Calculated properties

r2SCAN run on L10 PdZn finished: mean Bader charge (Pd) = -0.47 e, mean Bader charge (Zn) = 0.47 e
r²SCAN+rVV10 run on TaVTe3 in C2/m, #12 finished: mean Bader charge (Ta) = 1.04 e, mean Bader charge (V) = 0.95 e, mean Bader charge (Te) = -0.66 e
r2SCAN run on CuGaAl2 in P4/mmm finished: mean Bader charge (Cu) = -1.32 e, mean Bader charge (Ga) = -0.39 e, mean Bader charge (Al) = 0.85 e
r2SCAN run on LaY4Al in P4/mmm, #123 finished: mean Bader charge (La) = -0.20 e, mean Bader charge (Y) = 0.50 e, mean Bader charge (Al) = -1.80 e
r2SCAN run on Nd2Ni12As7 in P-6 finished: mean Bader charge (Nd) = 1.55 e, mean Bader charge (Ni) = 0.04 e, mean Bader charge (As) = -0.51 e
r²SCAN+U run on Rb4U3PuO12 in C2/m, #12 finished: mean Bader charge (Rb) = 0.84 e, mean Bader charge (U) = 2.89 e, mean Bader charge (Pu) = 2.49 e, mean Bader charge (O) = -1.21 e
r²SCAN+U+rVV10 run on LiFeI4 in P-42c finished: mean Bader charge (Li) = 0.89 e, mean Bader charge (Fe) = 1.15 e, mean Bader charge (I) = -0.51 e
r2SCAN run on Li3BiZn2O6 in C2/m, #12 finished: mean Bader charge (Li) = 0.91 e, mean Bader charge (Bi) = 2.54 e, mean Bader charge (Zn) = 1.32 e, mean Bader charge (O) = -1.32 e
r2SCAN run on La2Co2SnGeC in Cm, #8 finished: mean Bader charge (La) = 1.53 e, mean Bader charge (Co) = -0.29 e, mean Bader charge (Sn) = -0.59 e, mean Bader charge (Ge) = -0.71 e, mean Bader charge (C) = -1.18 e
r²SCAN+rVV10 run on Na2(NH3)8P3H3 in P2_1/m, #11 finished: mean Bader charge (Na) = 0.87 e, mean Bader charge (P) = 0.06 e, mean Bader charge (N) = -1.18 e, mean Bader charge (H) = 0.28 e
r2SCAN run on rocksalt-derived Mg2NbN3 in C2/m, #12 finished: mean Bader charge (Mg) = 1.72 e, mean Bader charge (Nb) = 2.46 e, mean Bader charge (N) = -1.97 e
r2SCAN run on AgScSeS in Cm, #8 finished: mean Bader charge (Ag) = 0.45 e, mean Bader charge (Sc) = 1.82 e, mean Bader charge (Se) = -1.08 e, mean Bader charge (S) = -1.19 e
r²SCAN+rVV10 run on RbSH in P21/m finished: mean Bader charge (Rb) = 0.82 e, mean Bader charge (H) = -0.12 e, mean Bader charge (S) = -0.70 e
r2SCAN run on ZrNi4As2 in P4_2/mnm, #136 finished: mean Bader charge (Zr) = 1.68 e, mean Bader charge (Ni) = -0.06 e, mean Bader charge (As) = -0.72 e
r2SCAN run on MnRh6SiAs3 in P-6m2 finished: mean Bader charge (Mn) = 1.05 e, mean Bader charge (Rh) = -0.29 e, mean Bader charge (Si) = 0.82 e, mean Bader charge (As) = -0.04 e
r2SCAN run on Zr6FeGe2 in P-62m, #189 finished: mean Bader charge (Zr) = 1.00 e, mean Bader charge (Fe) = -2.15 e, mean Bader charge (Ge) = -1.94 e